First-principles data

Experimentally, Ge2As2Te5 (P-3m1) has a = 4.084, c = 17.01 Å (trigonal).
Q: What does r2SCAN+rVV10 give for Ge$_{2}$As$_{2}$Te$_{5}$ (space group #164)?
A: The a-axis lattice constant is 4.112 Å and the unit-cell edge length c is 16.82 Å.

Task: estimate the GGA-PBEsol result for BaUSi2O8 (space group Cmcm).
Answer: a-axis lattice constant 5.657 Å, unit-cell parameter b 16.44 Å and unit-cell edge length c 7.660 Å

Task: estimate the r²SCAN result for Pt substituting for Ag (next to 3 Te) in Rb2Ag2SeTe (space group P-6m2) (1 in 8).
Answer: a-axis lattice constant 4.646 Å, unit-cell edge length c 10.22 Å, avg. dopant–NN distance (3 neighbors) 2.604 Å and change in average atomic volume -0.929 %

Q: What does r²SCAN give for Hg3SSeTe (space group Imm2, No. 44)?
A: The a-axis lattice constant is 4.425 Å, the unit-cell parameter b is 4.426 Å, the unit-cell edge length c is 18.59 Å, the D$_{calc}$ is 7.668 g/cc, the average nearest-neighbor distance is 2.668 Å and the mean interatomic distance between mercury and its 4 nearest neighbouring atoms is 2.704 Å.

Task: estimate the r²SCAN result for ordered PbSe$_{0.5}$Te$_{0.5}$ (space group #141).
Answer: a-axis lattice constant 6.378 Å, unit-cell edge length c 12.69 Å, D$_{calc}$ 7.987 g/cc, average nearest-neighbor distance 3.089 Å and mean interatomic distance between lead and its 6 nearest neighbouring atoms 3.185 Å

Task: estimate the GGA-PBEsol result for Cd2Zn4STe5 (space group P1).
Answer: a-axis lattice constant 4.316 Å, unit-cell parameter b 7.475 Å and unit-cell edge length c 11.40 Å

Q: What does r²SCAN give for a Sn atom occupying a Zn lattice site (Sn$_{Zn}$) (site 1 of 5) in intermetallic CuZn$_{15}$ (space group #187) (1 in every 45 substituted)?
A: The a-axis lattice constant is 5.350 Å, the unit-cell edge length c is 9.153 Å, the avg. dopant–NN distance (12 neighbors) is 2.850 Å and the change in average atomic volume is 2.715 %.

Q: What does r²SCAN give for a Sb atom occupying a P lattice site (Sb$_{P}$) in chalcopyrite MgSiP$_{2}$ (space group #122) (1 in every 32 substituted)?
A: The a-axis lattice constant is 5.743 Å, the unit-cell edge length c is 10.23 Å, the avg. dopant–NN distance (2 neighbors) is 2.511 Å and the change in average atomic volume is 1.116 %.